Calculated properties

Compound & Space group & Case & Method & Remark & Mean density of states in a window of roughly ±0.2 eV centred on E$_{F}$ [states/eV per atom] \\
\hline
Sc$_{4}$RhInGa$_{2}$ & R$\bar{3}$m & (11$\bar{2}$0) surface plane, slab thickness = 9.5 Å & r2SCAN & - & 0.679 \\
Mg$_{2}$PdGa$_{3}$ & P6$_{3}$/mmc & (10$\bar{1}$0) surface plane, slab thickness = 4.5 Å & r2SCAN & doubtful & 0.452 \\
Mg$_{2}$Pd$_{3}$Sn & P$\bar{3}$m1 & - & BEEF-vdW & - & 0.344 \\
TaTiSi$_{2}$ & R$\bar{3}$m & (11$\bar{2}$0) surface plane, slab thickness = 5.4 Å & BLYP & - & 0.933 \\